Simulation summary

r2SCAN+U predicts that Co2F6Sr [P-31m, no. 162] has a calculated density of 4.11 g cm⁻³ and an energy relative to competing phases of 27 meV per atom.
r2SCAN+DMFT at 600 K with a fixed double counting, paramagnetic predicts that AlCo4Fe3 [P4/mmm, no. 123] has a band gap of the paramagnetic state from DMFT of 0.0 eV, an instantaneous local moment (DFT+DMFT) of 2.726 μ_B and a local magnetic moment at long times in dynamical mean-field theory of 2.48 μ_B.
DFT (r2SCAN) gives the (11-26) surface plane of Cu2GaSr [R-3m, no. 166] a surface energy σ of 0.97 J/m^2.
DFT (r2SCAN) predicts that the (40-1) surface of SrMg2Ga2N4 [Cm] has a surface energy σ of 1.20 J/m^2.
derived from diffusion Monte Carlo on cohesion (with LDA's fixed nodes) and from the RPA on formation and cohesion (on r2SCAN's orbitals) gives normal spinel magnesium aluminum oxide a RPA underestimation of the cohesive energy of 0.23 eV/atom.
AMSET (on r2SCAN's bands) gives GeAsSe [Pnna] an electron mobility μ_n in the solar cell of 73.5 cm²/Vs and a μ_h in the photovoltaic cell of 9.6 cm²/Vs.
DFT (r2SCAN) predicts that NiO6TeTi [P42nm, no. 102] has a shear modulus μ of 96 GPa and a tensile modulus of 248 GPa.
the RPA on formation and cohesion (on r2SCAN's orbitals) gives monostrontium ruthenate (SrRuO3) [Pnma, no. 62] a cohesive energy E_coh from ACFDT-RPA of 5.05 eV/atom and a formation energy E_f at the RPA level of -1.95 eV/atom.